Relaxed structures from a DFT study of these cases:
- an O vacancy with 2 N in place of 2 O beside it near the interface of monoclinic HfO2(001) on amorphous SiO2
- an O vacancy near the interface of monoclinic HfO2(001) on amorphous SiO2

They can include metastable forms and reference structures, such as a clean host or a free molecule. Learned potentials proposed many of the starting structures, and made any amorphous part.

A periodic cell (Hf50N2O175Si39, charge +2), relaxed in r2SCAN:
266
Lattice="11.4649 0 0 0.1224 11.5557 0 0 0 26.6217" pbc="T T T"
O 10.502 1.826 0.118
O 0.542 4.064 0.054
O 2.899 8.613 0.077
O 7.962 8.831 0.13
O 3.466 11.31 0.097
O 1.165 6.727 0.186
O 6.201 4.137 0.353
O 2.816 2.284 0.516
O 9.663 5.292 0.531
O 0.618 9.305 0.488
O 7.473 0.261 0.627
Hf 5.707 11.393 0.684
O 5.479 7.015 0.759
Hf 3.571 6.766 0.963
Hf 10.032 8.999 0.971
Hf 0.807 2.222 1.211
Hf 7.814 4.467 1.28
Hf 9.153 0.762 1.401
Hf 4.756 3.159 1.372
Hf 2.436 10.078 1.53
Hf 0.16 5.574 1.565
Hf 6.859 7.969 1.677
O 1.225 0.299 1.782
O 3.676 4.879 1.784
O 8.359 2.667 1.868
O 5.915 9.722 1.924
O 10.669 7.343 2.025
O 5.512 1.438 2.383
O 10.165 10.675 2.414
O 0.948 3.767 2.539
O 7.786 6.152 2.489
O 3.329 8.355 2.569
O 10.852 1.734 2.743
O 8.651 8.649 2.75
O 1.73 6.263 2.803
O 3.894 10.949 2.793
O 6.359 3.997 2.893
O 3.563 2.816 3.23
O 10.341 5.086 3.229
O 8.16 0.519 3.297
O 1.268 9.709 3.257
O 5.912 7.546 3.504
Hf 0.37 11.535 3.636
Hf 7.198 2.262 3.719
Hf 2.671 4.595 3.672
Hf 9.533 6.947 3.719
Hf 4.886 9.331 3.745
Hf 4.031 1.034 4.026
Hf 10.893 3.335 4.138
Hf 1.814 7.922 4.105
Hf 8.709 10.276 4.1
Hf 6.371 5.673 4.19
O 1.99 0.745 4.426
O 4.373 5.338 4.515
O 6.706 9.975 4.516
O 8.901 2.978 4.586
O 11.277 7.52 4.588
O 5.912 1.283 5.082
O 1.341 3.61 5.091
O 10.582 10.521 5.051
O 8.262 5.894 5.153
O 3.69 8.212 5.159
O 11.185 1.433 5.321
O 2.108 6.057 5.409
O 8.997 8.356 5.416
O 4.434 10.691 5.384
O 6.666 3.747 5.513
O 3.652 2.052 5.917
O 1.416 8.984 5.906
O 10.542 4.38 5.961
O 8.323 11.303 5.953
O 5.997 6.598 6.073
Hf 1.641 1.719 6.24
Hf 10.909 8.609 6.335
Hf 6.346 10.909 6.331
Hf 8.549 4.02 6.406
Hf 3.979 6.335 6.359
Hf 9.959 0.391 6.701
Hf 0.819 5.067 6.744
Hf 3.168 9.619 6.723
Hf 5.369 2.684 6.758
Hf 7.74 7.314 6.811
O 2.248 11.445 7.079
O 4.467 4.513 7.186
O 6.781 9.097 7.188
O 9.078 2.232 7.279
O 11.384 6.86 7.273
O 10.943 10.273 7.63
O 6.296 1.008 7.745
O 1.701 3.358 7.689
O 8.621 5.632 7.812
O 4.048 7.944 7.763
O 0.161 1.278 7.871
O 2.502 5.912 8.038
O 4.841 10.483 8.007
O 9.39 8.159 8.087
O 7.117 3.554 8.214
O 2.046 9.256 8.492
O 8.857 0.018 8.568
O 4.301 2.359 8.595
O 11.163 4.694 8.587
O 6.71 6.979 8.736
Hf 1.168 11.065 8.817
Hf 3.431 4.217 8.947
Hf 7.984 1.798 9.005
Hf 5.656 8.743 9.01
Hf 10.291 6.5 9.084
Hf 0.233 2.888 9.233
Hf 4.789 0.527 9.335
Hf 2.553 7.532 9.44
Hf 9.352 9.757 9.393
Hf 7.208 5.198 9.525
O 2.824 0.154 9.783
O 7.348 9.492 9.838
O 5.192 4.779 9.946
O 0.556 7.163 9.99
O 9.773 2.153 10.075
O 2.061 3.206 10.232
O 11.243 10.128 10.169
O 0.628 1.013 10.306
O 4.455 7.581 10.331
O 6.631 0.801 10.384
O 9.089 5.333 10.43
O 2.885 5.575 10.595
O 5.037 10.127 10.697
O 9.717 7.986 10.814
O 7.541 3.224 10.956
O 11.367 3.926 11.141
O 2.15 8.977 11.074
O 4.401 1.571 11.175
O 8.931 10.863 11.228
Hf 2.38 1.48 11.332
Hf 10.539 0.304 11.42
O 6.788 6.156 11.518
Hf 4.778 5.948 11.575
Hf 9.499 3.578 11.691
Hf 0.155 8.355 11.702
Hf 7.024 10.399 11.672
Hf 6.198 2.098 11.977
Hf 1.601 4.691 12.018
Hf 3.575 9.734 12.186
O 1.5 6.9 12.45
Hf 8.407 7.049 12.47
O 7.496 8.768 12.546
O 5.242 3.893 12.612
O 2.388 11.475 12.607
O 11.364 10.28 12.666
O 2.687 3.051 12.776
N 0.077 1.235 12.979
N 10.068 1.696 13.048
O 3.942 7.928 13.034
O 7.546 0.97 13.081
O 5.414 10.848 13.08
O 9.31 4.885 13.184
O 3.381 5.516 13.217
O 10.485 7.093 13.175
Si 4.083 3.273 13.601
O 0.458 4.824 13.594
Si 2.706 6.975 13.555
Si 0.978 11.239 13.558
O 4.831 1.753 13.732
O 1.859 9.517 13.806
Si 10.581 5.61 13.977
Si 8.869 1.004 14.158
Si 5.004 0.224 14.379
O 8.024 6.868 14.415
O 9.662 11.182 14.728
O 2.064 7.304 15.015
O 3.795 11.177 15.002
O 1.124 0.072 15.137
O 3.863 3.69 15.098
Si 1.447 8.808 15.237
O 11.311 9.035 15.359
O 6.126 0.352 15.497
O 8.252 1.802 15.463
O 10.469 5.467 15.569
O 8.735 9.029 15.746
Si 10.023 9.966 15.792
Si 8.062 7.559 15.868
Si 2.533 11.143 16.023
Si 6.891 1.518 16.348
O 5.988 2.871 16.445
O 2.221 9.597 16.425
Si 4.588 3.708 16.546
O 6.585 7.763 16.455
O 4.764 5.272 16.863
O 8.846 6.733 17.032
Si 10.196 5.862 17.12
O 2.791 0.49 17.258
O 10.319 10.556 17.257
O 3.521 3.035 17.533
O 11.459 6.751 17.628
O 4.41 7.837 17.688
O 7.1 0.884 17.814
Si 5.947 8.383 17.799
O 6.274 9.964 17.799
O 2.49 6.027 18.002
Si 4.073 6.263 17.961
O 10.043 4.634 18.192
Si 2.931 1.738 18.276
Si 7.034 11.077 18.718
O 1.453 2.007 18.82
Si 1.128 6.441 18.756
Si 10.134 10.668 18.873
O 6.511 7.806 19.217
O 8.535 10.66 19.179
O 10.77 0.456 19.342
O 4.776 5.826 19.348
O 3.998 1.367 19.394
O 1.398 7.752 19.637
Si 10.67 4.416 19.708
O 0.605 5.235 19.699
O 10.844 9.44 19.663
Si 0.337 1.563 19.907
O 6.053 11.261 19.992
O 10.916 2.886 20.136
Si 6.018 6.54 20.098
O 7.259 5.538 20.291
Si 0.748 8.989 20.421
O 1.847 10.189 20.426
Si 4.821 0.715 20.61
O 9.704 4.989 20.866
O 1.138 1.026 21.229
O 5.728 1.839 21.313
Si 8.235 5.073 21.498
O 3.67 0.052 21.569
O 5.429 6.916 21.568
Si 2.19 11.279 21.59
O 5.164 4.266 21.981
O 0.472 8.579 21.974
O 7.682 3.628 22.054
Si 6.178 3.037 22.276
Si 5 5.753 22.61
O 8.232 6.207 22.678
O 1.713 10.622 23.018
O 3.51 5.863 23.16
Si 0.736 9.343 23.379
O 6.013 2.417 23.782
O 5.972 5.829 23.905
Si 7.372 6.594 24.006
O 10.778 9.791 23.983
O 10.132 0.682 24.343
O 7.108 8.157 24.282
O 11.212 2.971 24.421
O 1.726 4.601 24.369
O 8.279 10.406 24.524
O 3.53 1.4 24.579
Si 3.222 5.13 24.58
O 1.347 8.391 24.551
O 10.735 5.499 24.758
Si 9.809 10.752 24.818
Si 4.822 2.39 24.855
O 4.176 3.859 24.934
Si 0.335 4.335 25.06
Si 11.091 1.599 25.212
O 8.156 6.009 25.307
Si 7.282 9.396 25.312
O 1.135 1.077 25.694
O 5.947 10.173 25.75
O 3.441 6.145 25.763
Si 9.696 6.201 25.769
Si 2.776 1.079 25.975
O 10.149 7.711 26.015
Si 1.398 8.202 26.154
O 5.253 1.807 26.338
O 9.982 10.758 26.443

A periodic cell (Hf50N2O175Si39, charge +3, net moment 1 μB), relaxed in r2SCAN:
266
Lattice="11.4649 0 0 0.1224 11.5557 0 0 0 26.6217" pbc="T T T"
O 10.495 1.837 0.047
O 0.555 4.077 0.013
O 2.907 8.64 0.086
O 7.931 8.844 0.125
O 3.484 11.323 0.111
O 5.961 4.148 0.153
O 1.226 6.717 0.223
O 2.762 2.265 0.496
O 0.58 9.277 0.477
O 7.404 0.28 0.598
O 9.615 5.226 0.574
Hf 5.657 11.338 0.67
O 5.547 6.787 0.784
Hf 3.58 6.75 0.881
Hf 9.989 8.983 0.948
Hf 0.743 2.212 1.192
Hf 7.69 4.511 1.157
Hf 9.108 0.768 1.341
Hf 4.548 3.142 1.436
Hf 2.375 10.066 1.544
Hf 0.118 5.564 1.561
O 8.232 2.723 1.704
O 3.512 4.888 1.736
Hf 6.824 7.953 1.667
O 1.165 0.293 1.764
O 5.79 9.662 1.836
O 10.612 7.334 2.004
O 5.38 1.41 2.348
O 10.076 10.666 2.38
O 0.862 3.737 2.523
O 7.743 6.099 2.45
O 3.25 8.293 2.548
O 10.751 1.719 2.695
O 6.211 4.012 2.722
O 8.575 8.626 2.718
O 3.812 10.905 2.792
O 1.584 6.232 2.869
O 8.092 0.554 3.234
O 3.446 2.809 3.226
O 10.309 5.095 3.237
O 1.193 9.697 3.247
O 5.872 7.546 3.477
Hf 7.065 2.267 3.625
Hf 0.272 11.52 3.623
Hf 2.531 4.602 3.712
Hf 9.464 6.928 3.704
Hf 4.782 9.29 3.738
Hf 3.91 0.997 4.024
Hf 10.791 3.32 4.118
Hf 6.266 5.645 4.141
Hf 1.714 7.903 4.111
Hf 8.613 10.287 4.06
O 1.875 0.722 4.411
O 4.264 5.359 4.446
O 6.596 10.013 4.417
O 8.777 3.014 4.454
O 11.179 7.514 4.583
O 5.808 1.284 5.008
O 10.487 10.512 5.03
O 1.234 3.594 5.093
O 8.162 5.889 5.109
O 3.588 8.208 5.142
O 11.079 1.427 5.313
O 6.522 3.743 5.332
O 2.005 6.027 5.425
O 8.893 8.349 5.381
O 4.318 10.678 5.354
O 3.524 2.003 5.883
O 10.419 4.337 5.942
O 1.302 8.946 5.916
O 8.214 11.267 5.898
O 5.899 6.54 6.031
Hf 1.522 1.683 6.26
Hf 8.408 4.009 6.305
Hf 3.875 6.307 6.348
Hf 10.792 8.572 6.338
Hf 6.225 10.912 6.272
Hf 9.836 0.376 6.682
Hf 5.246 2.703 6.676
Hf 3.039 9.613 6.731
Hf 0.691 5.008 6.766
Hf 7.635 7.304 6.766
O 8.884 2.188 7.109
O 4.281 4.475 7.116
O 6.626 9.07 7.069
O 2.09 11.414 7.071
O 11.261 6.811 7.263
O 6.135 1.002 7.647
O 10.803 10.236 7.644
O 1.575 3.3 7.704
O 3.919 7.903 7.735
O 8.501 5.598 7.777
O 0.023 1.238 7.933
O 6.928 3.583 7.963
O 2.363 5.849 8.043
O 4.713 10.468 7.957
O 9.292 8.139 8.055
O 8.731 0.028 8.506
O 4.187 2.365 8.509
O 1.919 9.239 8.514
O 11.047 4.63 8.596
O 6.584 6.988 8.668
Hf 7.787 1.811 8.857
Hf 5.572 8.749 8.913
Hf 1.016 11.072 8.885
Hf 3.257 4.146 8.953
Hf 10.138 6.43 9.063
Hf 4.612 0.551 9.286
Hf 0.108 2.82 9.329
Hf 9.345 9.796 9.318
Hf 7.032 5.149 9.4
Hf 2.368 7.465 9.381
O 2.646 0.136 9.73
O 7.338 9.466 9.671
O 9.551 2.351 9.839
O 5.019 4.893 9.804
O 0.417 6.972 9.974
O 11.176 10.072 10.207
O 6.512 0.793 10.264
O 1.931 3.123 10.29
O 4.266 7.72 10.327
O 0.391 0.938 10.538
O 7.227 3.244 10.528
O 8.88 5.3 10.451
O 5.058 10.145 10.587
O 2.745 5.565 10.652
O 9.555 7.879 10.803
O 4.221 1.647 11.031
O 1.916 8.733 11.11
O 11.144 3.865 11.212
O 8.898 10.969 11.181
Hf 9.149 3.47 11.443
O 6.642 6.172 11.491
Hf 7.016 10.424 11.452
Hf 2.268 1.207 11.556
Hf 4.641 5.913 11.565
Hf 5.965 2.143 11.836
Hf 11.455 8.027 11.778
Hf 3.604 9.343 11.811
Hf 10.753 11.385 11.885
Hf 1.44 4.538 11.983
O 5.035 3.979 12.42
Hf 8.221 7.116 12.386
O 3.151 11.132 12.394
O 7.279 8.808 12.486
O 2.546 2.973 12.792
O 1.378 6.785 12.762
O 10.966 9.633 12.755
O 6.051 0.117 12.863
N 9.773 1.646 12.922
O 7.572 2.607 13.025
O 10.274 6.487 12.99
O 3.93 7.65 12.95
N 0.851 0.523 13.096
O 3.288 5.303 13.302
Si 3.911 3.49 13.57
O 9.369 4.121 13.609
O 4.742 1.959 13.673
O 0.498 4.529 13.704
Si 2.712 6.802 13.682
Si 10.569 5.218 14.043
Si 8.835 2.577 14.055
Si 5.353 0.56 14.279
O 1.795 9.707 14.276
O 8.081 6.847 14.366
Si 1.07 11.193 14.543
O 4.434 11.133 14.99
O 3.862 3.708 15.139
O 2.483 7.337 15.183
O 11.063 10.957 15.202
O 6.531 0.809 15.319
O 9.393 8.852 15.42
O 1.897 0.378 15.633
O 8.491 2.383 15.618
O 10.474 5.224 15.635
Si 1.938 8.805 15.65
Si 8.39 7.601 15.774
Si 10.593 9.682 16.113
Si 3.348 11.201 16.217
O 0.461 8.746 16.276
Si 7.1 1.868 16.393
O 6.997 8.051 16.427
O 6.088 3.124 16.519
Si 4.626 3.85 16.546
O 2.958 9.659 16.582
O 4.774 5.438 16.736
O 9.086 6.766 16.998
Si 10.329 5.751 17.164
O 3.756 0.536 17.443
O 0.262 6.453 17.542
O 10.109 10.197 17.54
O 3.634 3.183 17.619
O 4.773 7.934 17.689
O 7.269 1.092 17.794
Si 6.295 8.518 17.802
O 6.528 10.115 17.803
Si 4.338 6.393 17.971
O 2.767 6.24 18.239
O 10.081 4.645 18.339
Si 3.239 1.805 18.353
O 1.656 1.698 18.62
Si 7.125 11.308 18.728
Si 1.273 6.406 18.802
Si 10.102 10.674 19.081
O 10.909 0.418 19.244
O 5.205 5.834 19.213
O 6.848 7.898 19.215
O 8.545 10.957 19.427
O 1.208 7.783 19.603
O 4.04 1.798 19.735
Si 0.534 1.475 19.779
Si 10.842 4.378 19.784
O 0.782 5.195 19.755
O 5.988 11.465 19.857
O 11.182 2.833 20.023
O 10.732 9.523 20.026
Si 6.338 6.607 20.064
O 7.585 5.639 20.364
Si 0.708 8.973 20.528
O 1.876 10.106 20.474
Si 4.864 0.828 20.717
O 9.933 4.85 21.044
O 1.269 0.99 21.157
O 5.594 6.923 21.489
O 5.869 1.735 21.583
Si 8.441 5.055 21.605
Si 2.26 11.23 21.587
O 3.861 11.551 21.569
O 5.266 4.265 21.885
O 7.786 3.637 22.11
O 0.553 8.493 22.071
Si 6.277 3.079 22.345
Si 5.07 5.76 22.489
O 8.375 6.148 22.833
O 3.56 5.909 22.998
O 1.749 10.621 23.036
Si 0.784 9.338 23.421
O 5.979 5.8 23.841
O 6.072 2.642 23.91
O 10.827 9.8 24.025
Si 7.374 6.542 24.055
O 10.125 0.696 24.305
O 1.614 4.936 24.302
O 7.125 8.109 24.309
O 11.387 2.945 24.358
Si 3.173 5.276 24.442
O 8.291 10.381 24.488
O 3.626 1.386 24.63
O 1.379 8.372 24.582
O 3.957 3.896 24.791
O 10.569 5.377 24.763
Si 9.813 10.762 24.796
Si 4.792 2.537 24.858
Si 0.329 4.366 25.023
Si 11.126 1.592 25.151
Si 7.282 9.393 25.286
O 8.032 5.939 25.448
O 1.14 1 25.646
O 3.513 6.263 25.636
O 5.941 10.175 25.7
Si 9.618 6.13 25.809
Si 2.76 1.055 25.956
O 10.094 7.634 26.023
Si 1.412 8.192 26.174
O 5.266 2.02 26.37
O 9.945 10.776 26.43

A periodic cell (Hf50N2O175Si39, charge +3, net moment 1 μB), relaxed in r2SCAN:
266
Lattice="11.4649 0 0 0.1224 11.5557 0 0 0 26.6217" pbc="T T T"
O 0.547 4.085 0.023
O 10.499 1.817 0.098
O 1.227 6.733 0.1
O 2.953 8.633 0.092
O 7.977 8.816 0.098
O 3.466 11.331 0.066
O 6.198 4.156 0.321
O 2.807 2.301 0.527
O 9.685 5.282 0.519
O 0.647 9.291 0.481
O 7.476 0.252 0.607
O 5.422 7.026 0.708
Hf 5.707 11.398 0.674
Hf 10.032 9.005 0.963
Hf 3.552 6.823 1.119
Hf 0.799 2.225 1.194
Hf 7.811 4.471 1.246
Hf 9.149 0.765 1.386
Hf 4.771 3.178 1.385
Hf 2.45 10.123 1.532
Hf 0.137 5.542 1.579
Hf 6.846 7.961 1.635
O 1.22 0.307 1.758
O 8.355 2.67 1.828
O 3.7 4.906 1.782
O 5.918 9.717 1.895
O 10.714 7.344 1.999
O 5.515 1.446 2.371
O 7.783 6.163 2.445
O 10.171 10.675 2.396
O 0.948 3.781 2.521
O 3.335 8.368 2.575
O 10.856 1.744 2.73
O 1.761 6.29 2.746
O 8.651 8.646 2.706
O 3.913 10.965 2.758
O 6.357 4.008 2.854
O 3.579 2.85 3.226
O 10.353 5.1 3.2
O 8.171 0.536 3.273
O 1.289 9.736 3.252
O 5.895 7.55 3.452
Hf 0.254 0.002 3.636
Hf 7.207 2.28 3.693
Hf 2.673 4.612 3.68
Hf 9.534 6.969 3.697
Hf 4.906 9.357 3.739
Hf 4.033 1.056 4.014
Hf 10.898 3.34 4.142
Hf 1.805 7.944 4.119
Hf 8.719 10.29 4.079
Hf 6.369 5.683 4.17
O 1.989 0.787 4.393
O 8.904 3.021 4.54
O 4.37 5.369 4.497
O 6.713 9.996 4.477
O 11.273 7.538 4.564
O 5.917 1.319 5.044
O 10.593 10.549 5.034
O 1.346 3.641 5.077
O 8.267 5.933 5.109
O 3.692 8.254 5.15
O 11.193 1.47 5.318
O 4.431 10.732 5.338
O 2.109 6.091 5.385
O 8.999 8.387 5.374
O 6.667 3.799 5.457
O 3.653 2.077 5.892
O 10.542 4.416 5.935
O 1.408 8.995 5.897
O 8.33 11.325 5.908
O 6 6.639 6.035
Hf 1.647 1.748 6.243
Hf 10.9 8.641 6.324
Hf 6.341 10.969 6.288
Hf 8.545 4.064 6.377
Hf 3.979 6.377 6.357
Hf 9.949 0.426 6.689
Hf 5.366 2.752 6.721
Hf 0.816 5.099 6.744
Hf 3.159 9.664 6.716
Hf 7.742 7.351 6.779
O 2.204 11.46 7.022
O 6.788 9.144 7.138
O 9.047 2.258 7.189
O 4.464 4.572 7.169
O 11.39 6.9 7.253
O 10.923 10.295 7.623
O 6.273 1.061 7.672
O 1.706 3.393 7.674
O 8.614 5.68 7.773
O 4.052 7.977 7.771
O 0.166 1.311 7.902
O 4.833 10.533 7.922
O 2.49 5.95 8.028
O 7.106 3.614 8.147
O 9.395 8.204 8.051
O 8.848 0.073 8.512
O 4.313 2.442 8.532
O 2.041 9.313 8.487
O 11.174 4.741 8.572
O 6.684 7.028 8.697
Hf 1.151 11.129 8.836
Hf 5.697 8.816 8.937
Hf 7.995 1.862 8.954
Hf 3.408 4.255 8.954
Hf 10.298 6.553 9.067
Hf 4.762 0.604 9.242
Hf 0.27 2.94 9.262
Hf 9.416 9.822 9.347
Hf 2.53 7.58 9.441
Hf 7.174 5.246 9.49
O 2.773 0.267 9.66
O 7.415 9.533 9.777
O 9.753 2.328 9.943
O 5.169 4.851 9.949
O 0.555 7.181 9.993
O 11.254 10.242 10.172
O 6.617 0.883 10.281
O 2.097 3.225 10.25
O 0.559 1.099 10.448
O 9.047 5.45 10.392
O 4.447 7.769 10.418
O 5.137 10.255 10.516
O 2.891 5.662 10.599
O 9.753 8.057 10.791
O 7.48 3.326 10.852
O 4.367 1.67 11.045
O 11.365 3.995 11.115
O 2.119 8.93 11.089
O 8.954 11.043 11.143
Hf 2.373 1.334 11.451
O 6.761 6.218 11.522
Hf 10.535 0.334 11.591
Hf 9.455 3.691 11.575
Hf 4.758 6.005 11.614
Hf 7.06 10.491 11.577
Hf 0.178 8.369 11.743
Hf 6.078 2.216 11.82
Hf 3.818 9.564 11.929
Hf 1.609 4.696 12.002
Hf 8.415 7.116 12.441
O 2.901 11.232 12.388
O 1.492 6.91 12.531
O 7.568 8.87 12.459
O 5.179 3.902 12.632
O 11.236 10.281 12.652
O 2.621 3.013 12.782
N 9.726 1.897 12.855
O 7.251 0.98 13.003
O 5.478 10.702 13.013
N 0.792 0.79 13.121
O 9.273 4.94 13.132
O 3.971 7.848 13.058
O 3.358 5.464 13.221
O 10.483 7.115 13.184
O 4.732 1.664 13.631
Si 4.023 3.209 13.598
O 0.427 4.806 13.562
Si 2.725 6.928 13.599
Si 8.52 1.484 13.877
Si 10.559 5.605 13.954
O 1.443 9.454 14.094
Si 0.549 10.909 14.147
Si 4.976 0.118 14.259
O 8.025 6.95 14.384
O 10.533 10.865 14.919
O 3.85 10.992 14.964
O 3.829 3.612 15.097
O 2.212 7.223 15.104
O 1.273 0.069 15.429
O 6.089 0.297 15.402
O 8.168 1.767 15.404
O 10.428 5.404 15.543
Si 1.498 8.626 15.523
O 8.815 9.066 15.741
Si 8.104 7.601 15.854
O 11.413 8.596 15.963
Si 10.236 9.732 16.061
Si 2.728 11.032 16.128
Si 6.789 1.415 16.328
O 5.908 2.765 16.465
O 6.63 7.779 16.456
Si 4.512 3.62 16.56
O 2.396 9.491 16.554
O 4.745 5.171 16.891
O 8.898 6.759 17.005
Si 10.198 5.812 17.103
O 3.171 0.341 17.343
O 3.41 2.966 17.52
O 10.273 10.423 17.495
O 11.505 6.605 17.629
O 4.438 7.743 17.684
O 7.113 0.786 17.763
Si 5.953 8.335 17.805
O 6.221 9.924 17.828
Si 4.095 6.182 17.991
O 2.514 5.962 18.075
O 10.002 4.607 18.2
Si 2.933 1.634 18.294
O 1.375 1.676 18.678
Si 6.971 11.037 18.741
Si 1.135 6.37 18.792
Si 10.03 10.575 19.082
O 6.523 7.771 19.226
O 8.422 10.605 19.322
O 4.813 5.764 19.375
O 10.643 0.368 19.552
O 3.903 1.539 19.556
O 1.356 7.724 19.623
Si 10.663 4.369 19.698
O 0.596 5.188 19.748
Si 0.309 1.465 19.887
O 10.731 9.345 19.872
O 5.943 11.319 19.95
O 10.962 2.836 20.05
Si 6.034 6.514 20.118
O 7.282 5.526 20.325
O 1.777 10.16 20.441
Si 0.717 8.923 20.47
Si 4.759 0.749 20.663
O 9.712 4.896 20.894
O 1.16 1.035 21.217
O 5.7 1.8 21.435
Si 8.251 5.04 21.522
O 5.431 6.902 21.586
Si 2.158 11.262 21.584
O 3.763 11.553 21.589
O 5.122 4.264 22.038
O 0.541 8.477 22.024
O 7.66 3.615 22.082
Si 6.158 3.045 22.324
Si 5.004 5.762 22.647
O 8.259 6.176 22.706
O 1.664 10.636 23.021
O 3.526 5.927 23.249
Si 0.744 9.327 23.376
O 6.023 2.507 23.862
O 5.981 5.833 23.936
Si 7.386 6.595 24.011
O 10.771 9.722 23.985
O 10.168 0.638 24.311
O 1.68 4.557 24.3
O 7.117 8.161 24.259
O 11.156 2.958 24.405
O 1.422 8.418 24.54
O 8.283 10.413 24.509
O 3.527 1.49 24.584
Si 3.14 5.113 24.583
O 10.718 5.499 24.728
Si 9.821 10.721 24.796
Si 4.821 2.457 24.905
O 4.153 3.938 25.037
Si 0.29 4.315 25.028
Si 11.087 1.58 25.193
O 8.153 6.035 25.339
Si 7.285 9.402 25.289
O 1.14 1.104 25.681
O 5.952 10.171 25.74
O 3.155 6.147 25.844
Si 9.704 6.2 25.764
Si 2.779 1.114 25.97
O 10.2 7.694 26.02
Si 1.472 8.264 26.125
O 5.243 1.829 26.363
O 9.999 10.738 26.423
